* tetragonal Cu3 Se4 Si1 [I-42m]: r2SCAN with the coupling to phonons Sommerfeld coefficient γ in r2SCAN, with any correction for spin-orbit coupling 16.70 mJ/(mol K²)